With a learned potential, which relaxed it where DFT didn't, we obtain for tetragonal KLaTcO<sub>4</sub> [No. 129] a volume after relaxation with a machine-learning potential only of 14.53 Å3/atom, an E<sub>form</sub> (relaxed and evaluated with an ML potential) of -2.406 eV/atom and a ML-predicted energy above hull at the ML-relaxed geometry of 4 meV/atom.

With PBE, we obtain for monoclinic CrMn<sub>3</sub>B<sub>4</sub> [No. 6] an E<sub>f</sub> of -0.5 eV/atom.

With PBE, we obtain for hexagonal Lu<sub>3</sub>ScPt<sub>5</sub> [No. 189] a magnetic moment of 0.0 Bohr magnetons per atom.

With r2SCAN, we obtain for tetragonal ZnNi<sub>2</sub>F<sub>6</sub> [No. 136] a magnetic moment of 0.0 Bohr magnetons per atom.

With r2SCAN+rVV10, we obtain for monoclinic KNb<sub>3</sub>O<sub>2</sub>N<sub>4</sub> [No. 15] an average volume per atom of 15 Å3/atom.

Calculations on KNiSe [P63/mmc] with PBEsol yield an average volume per atom of 23 Å3/atom.

Calculations on MnTcO4 [P21/c] with r2SCAN yield a mass per unit volume of 5.94 g/cc, an E<sub>hull</sub> (compound itself excluded from the hull) of 5 meV/atom and a cohesive energy per atom of 5.31 eV/atom.

With r2SCAN, we obtain for triclinic NaNO<sub>3</sub> [No. 2] a magnetic moment of 0.0 Bohr magnetons per atom.

Calculations on HfRu3B [Pm-3m] with PBE yield a mass per unit volume of 11.74 g/cc, an E<sub>hull</sub> (compound itself excluded from the hull) of -15 meV/atom, a cohesive energy per atom of 7.06 eV/atom and a DOS at E<sub>F</sub> of 0.50 per eV per atom.

Calculations on Ba3Si2O4Te3 [R3m] with HSEsol yield an E<sub>f</sub> of -2.4 eV/atom.

Calculations on cubic Na<sub>6</sub>(SO<sub>4</sub>)<sub>2</sub>ClF [No. 225] with r2SCAN yield a mass per unit volume of 2.53 g/cc, an E<sub>hull</sub> (compound itself excluded from the hull) of -8 meV/atom and a cohesive energy per atom of 4.17 eV/atom. In experiments on it, the density is 2.5 g/cm³ (sulphohalite).

With PBE, we obtain for wurtzite-kesterite Ag<sub>2</sub>ZnSiS<sub>4</sub> an average volume per atom of 21 Å3/atom.

With r2SCAN, we obtain for cubic RbMnCrF<sub>6</sub> [No. 216] a mass per unit volume of 3.86 g/cc, an E<sub>hull</sub> (compound itself excluded from the hull) of 8 meV/atom and a cohesive energy per atom of 4.47 eV/atom. Measurements on RbMnCrF6 (cubic, Fd-3m) find a density of 3.768 g/cm³ (X-ray density).

Calculations on monoclinic MnRh<sub>2</sub>Se<sub>4</sub> [No. 8] with r2SCAN+rVV10 yield an E<sub>f</sub> of -0.6 eV/atom.

Calculations on tetragonal ZrTi<sub>4</sub>Be<sub>2</sub>N<sub>2</sub> [No. 139] with r2SCAN yield a calculated band gap of 0.0 eV.

With r2SCAN+D4, we obtain for orthorhombic PBr<sub>2</sub>Cl [No. 62] a magnetic moment of 0.0 Bohr magnetons per atom.

With r2SCAN+rVV10, we obtain for rhombohedral Li<sub>3</sub>RhSi [No. 166] an average volume per atom of 14 Å3/atom.

With r2SCAN+rVV10, we obtain for monoclinic IrP<sub>2</sub> [No. 14] a K<sub>0</sub> of 213 GPa.

With r2SCAN, we obtain for orthorhombic RaThO<sub>3</sub> [No. 62] an average volume per atom of 19 Å3/atom.

Calculations on Zr2CoH5 [I4cm] with r2SCAN yield a largest local moment of 0.96 μ_B, a saturation magnetisation μ_0M_s of 0.21 T, a magnitude of the spin polarization at the Fermi level of 15 % and an energetic preference for ferromagnetism over the lowest-lying alternative ordering of 13 meV per magnetic atom.

With PBEsol+DMFT at 600 K with a fixed double counting, we obtain for cubic ScNi<sub>5</sub> [No. 216] (double counting: fixed, kelvin: 600) a magnetic-ion character at the poorer band edge in DMFT, set to 0 if gapless or if a wide band determines the gap of 0.0 %.

Calculations on monoclinic Li<sub>3</sub>Ni<sub>4</sub>O<sub>8</sub> [No. 5] with r2SCAN+U yield a mass per unit volume of 4.74 g/cc and an E<sub>hull</sub> (compound itself excluded from the hull) of 43 meV/atom.

Calculations on triclinic C<sub>6</sub>H<sub>8</sub>O<sub>4</sub>Se<sub>2</sub> [No. 2] with r2SCAN+rVV10 yield a mass per unit volume of 2.24 g/cc, an E<sub>hull</sub> (compound itself excluded from the hull) of 209 meV/atom and a cohesive energy per atom of 4.52 eV/atom.

With rev-vdW-DF2, we obtain for Sc3Se2Br5 [C2/m] an average volume per atom of 28 Å3/atom.